Sr5(PO4)3F [P63/m] / r2SCAN / calculated VBM–CBM gap 6.06 eV
K3P11 [R32, no. 155] / r2SCAN+rVV10 / ΔH_f -0.32 eV atom⁻¹
Sc2Zr2MoTc7 [R3m, no. 160] / r2SCAN / cell volume per atom 17.1 Å3/atom
MgCd2TeO6 [R3, no. 146] / HSE06 / cell volume per atom 12.3 Å3/atom
Tl2Ge2Te3 [C2, no. 5] / r2SCAN / high-frequency dielectric constant ε_∞ 23.62
Ca2Pd2Hg [Immm] / r2SCAN / ρ 7.28 g/cc / ΔE vs. competing phases -27 meV/atom / cohesive energy (E_coh) 3.27 eV atom⁻¹ / total DOS at the Fermi energy 0.41 per eV per atom
Ca2Ir [I4/mcm, no. 140] / r2SCAN+rVV10 / flat-surface absorptance averaged over the solar spectrum 48 % / quasi-static Q_LSPR (−ε_1/ε_2) at 300 nm 0.09 / intermediate-to-maximum principal plasma frequency ratio 0.64
Rb2Ca2W3O12 [P2_13, no. 198] / HSE06 / calculated smallest valence-to-conduction band separation at the same k-point 5.96 eV
Ca2Pd3Sb [R-3m] / PBEsol / electrical resistivity of a square nanowire 8 nm wide at room temperature 18.3 μΩ·cm
Mn2SnS3 [P-3m1, no. 164] / r2SCAN+rVV10, averaged at 300 K / direction-averaged hole mass 0.51 m_e
CaCd3 [Pm-3m, no. 221] / PBEsol / magnetic moment per atom 0.00 Bohr magnetons per atom
Ba3CaBi2Te [P2_12_12_1, no. 19], temperature: 300 / Boltzmann equation in PET-MAD, on a structure that the potential relaxed and DFT didn't / direction-averaged lattice thermal conductivity at room temperature from the phonon BTE with a machine-learning interatomic potential 0.68 W/m·K / lattice thermal conductivity (LTC) along the highest-LTC direction, MLFF-based BTE, 300 K 0.71 W/m·K / lowest directional lattice thermal conductivity at room temperature from the Boltzmann transport equation with a machine-learning interatomic potential 0.65 W/m·K / lattice thermal conductivity anisotropy ratio κ_max/κ_min at room temperature (BTE, machine-learned potential) 1.09 / average isotopically pure lattice thermal conductivity at room temperature (BTE, machine-learning potential) 0.68 W/m·K / MLIP-predicted mean relative line width of the phonon modes at room temperature from the Peierls-Boltzmann equation 2.3 %
KPdH2 [P4/mmm, no. 123] / PBEsol, harmonic / softest optical mode frequency at q = 0 in GGA-PBEsol (negative if unstable) 113 cm-1 / GGA-PBEsol frequency of the top Gamma-point phonon excluding the LO shift 1386 cm-1 / lowest cell-doubling zone-boundary phonon frequency from PBEsol (imaginary frequencies given as negative) 60 cm-1 / largest imaginary phonon frequency from PBEsol (shown as negative, 0 if none) 0 cm-1 / upper edge of the PBEsol phonon spectrum 1594 cm-1 / centroid of the PBEsol phonon density of states 506 cm-1
YSbTe4 [P4/nmm] / LDA / magnetic moment per atom 0.00 Bohr magnetons per atom
BiCuHgS3 [R3m] / r2SCAN+rVV10 / ΔE vs. competing phases 68 meV/atom
GaHf2GeTe2 [P-4m2] / r2SCAN+rVV10 / magnetic moment per atom 0.00 Bohr magnetons per atom
ScTi2O3 [P-62m] / r2SCAN / ΔH_f -2.82 eV atom⁻¹
Ba3BeO3Te [P6_3/mmc, no. 194] / r2SCAN / calculated Kane energy at the minimum direct band gap 0.00 eV
LiNbO3-type ZnSnO3 [R3c] / the Wannier-Mott model (on r2SCAN's masses and permittivity) / exciton binding energy E_b (Wannier–Mott model) 0.151 eV / Wannier exciton Bohr radius a_X 11.1 Å
YNi2Bi2 [P-3m1, no. 164] / r2SCAN / ΔH_f -0.25 eV atom⁻¹
KNa2Li2Bi4 [I4/mmm, no. 139] / r2SCAN+rVV10 / magnetic moment per atom 0.00 Bohr magnetons per atom
CsSnO(BO3) [P-62m, no. 189] / r2SCAN / cell volume per atom 14.3 Å3/atom
CaIrO3-type Al2O3 / r2SCAN / m_e* 0.39 m_e
YF3 [Cmcm, no. 63], temperature: 300 / Boltzmann equation in r2SCAN / r2SCAN BTE lattice thermal conductivity at room temperature, averaged over x, y and z 6.11 W/m·K